DFT results

rVV10 gives ReCl2Br2 (Immm) a largest local magnetic moment (spin contribution) of 0.851 Bohr magnetons. HSE06 gives Cu4MnSe4 (I-42m) a largest local magnetic moment (spin contribution) of 4.118 Bohr magnetons. mTASK gives Rb2PuO2Cl4 (C2/m) a largest local magnetic moment (spin contribution) of 2.609 Bohr magnetons. HISS predicts that a film with its surfaces parallel to the (010) planes of AgCo2NiF8 (~10 Å thick, indexed on the ordered crystal's axes, outermost F replaced by H) has a largest local magnetic moment (spin contribution) of 2.743 Bohr magnetons.